{"compound": "ThSiC2", "space_group": "P2_1/c, #14", "method": "HSE06", "calculated Eg [eV]": 1.62}